Computed values

r2SCAN on HSE06 geometries gives Ca at the Zr position neighboring a H interstitial in baddeleyite (ZrO2) (charge 0, spin 1/2, about C1 symmetry, nucleus: Zr with 7 O at 2.05 to 2.32 Å, 2.14 Å from the atom with the most spin) (remark: this charge is never the stable one) a quadrupolar coupling constant of ⁹¹Zr of 23.4 MHz and an atomic spin population (Voronoi partitioning) of -0.009 electrons.